Calculated properties

DFT (r2SCAN) gives FrCuAlF₆ in Imma, No. 74 a per-atom electron population of the occupied Cu(3d) states of 9.1, a Cu 3d-band center vs. VBM (occupied states) of -2.08 eV, a per-atom electron population of the occupied Al(3p) states of 0.5, an Al 3p-band center vs. VBM (occupied states) of -5.82 eV, a per-atom electron population of the occupied F(2p) states of 5.7 and a F 2p-band center vs. VBM (occupied states) of -4.34 eV.
r2SCAN+rVV10 predicts that Cs₂SnP₂ in Ibam, No. 72 has a per-atom electron population of the occupied Cs(5p) states of 5.9, a Cs 5p-band center vs. VBM (occupied states) of -9.22 eV, a per-atom electron population of the occupied Sn(5s) states of 1.2, a Sn 5s-band center vs. VBM (occupied states) of -7.78 eV, a per-atom electron population of the occupied Sn(5p) states of 2.3 and a per-atom electron population of the occupied P(3p) states of 4.2.
r2SCAN+rVV10 predicts that Ba₈As₅S in I4̄, No. 82 has a per-atom electron population of the occupied Ba(5p) states of 6.0, a normalized first moment of the occupied Ba 5p projected density of states about EF of -12.94 eV, a per-atom electron population of the occupied As(4s) states of 1.8, a normalized first moment of the occupied As 4s projected density of states about EF of -8.70 eV, a per-atom electron population of the occupied As(4p) states of 4.9 and a normalized first moment of the occupied As 4p projected density of states about EF of -0.71 eV.
DFT (r2SCAN) gives LiMnTeO6 in P312 a per-atom electron population of the occupied O(2p) states of 4.9 and a normalized first moment of the occupied O 2p projected density of states about EF of -2.66 eV.
DFT (r2SCAN) predicts that Mg₂B₂₅ in P4̄n2, No. 118 has a per-atom electron population of the occupied B(2p) states of 2.4 and a normalized first moment of the occupied B 2p projected density of states about EF of -5.03 eV.
r2SCAN+U predicts that CdMn₂TiO₆ in R3, No. 146 has a per-atom electron population of the occupied O(2p) states of 5.1 and an O 2p-band center vs. VBM (occupied states) of -3.77 eV.
r2SCAN+U gives CaV4O9 in P4/n a per-atom electron population of the occupied V(3d) states of 3.0, a V 3d-band center vs. VBM (occupied states) of -3.38 eV, a per-atom electron population of the occupied O(2p) states of 4.9 and an O 2p-band center vs. VBM (occupied states) of -3.90 eV.
DFT (r2SCAN) predicts that Hf₄Cu₂Zn₅ in P2/m, No. 10 has a per-atom electron population of the occupied Hf(5d) states of 3.5, a normalized first moment of the occupied Hf 5d projected density of states about EF of -2.08 eV, a per-atom electron population of the occupied Cu(3d) states of 9.6, a normalized first moment of the occupied Cu 3d projected density of states about EF of -3.85 eV, a per-atom electron population of the occupied Zn(3d) states of 9.9 and a normalized first moment of the occupied Zn 3d projected density of states about EF of -7.32 eV.